DFT results

Q: What does r2SCAN+rVV10 give for Ti₂NbMoSe₈ in No. 8 ((100) plane strained biaxially by +1.5%, remaining dimensions unchanged)?
A: The electronic DOS in a window of about ±0.4 eV centered on the Fermi energy is 0.389 states/eV per atom, the spin polarization near EF is 7.09 % and the largest single-site spin moment (m_max) is 1.013 μ_B.

Q: What does DFT-LDA give for ScGeTe₄ in No. 36 (pressure: 3 GPa)?
A: The electronic DOS in a window of about ±0.4 eV centered on the Fermi energy is 0.408 states/eV per atom.

Q: What does r2SCAN+SOC give for Al₅GaAs₅Se in No. 1 (lattice fixed to that of ScAl₅As₅Se)?
A: The electronic DOS in a window of about ±0.4 eV centered on the Fermi energy is 0.293 states/eV per atom.

Q: What does DFT-LDA give for W₃PtS₆Se₂ in No. 156?
A: The electronic DOS in a window of about ±0.4 eV centered on the Fermi energy is 0.371 states/eV per atom.